- titanium at the Σ3 (111)[1-10] symmetric tilt grain boundary in fcc rhodium, in the boundary plane on an Rh site, 1 solute per 0.75 nm²: DFT-r2SCAN (remark: this method missed its lab check) E_seg relative to a substitutional site in bulk Rh (negative if bound) -0.03 eV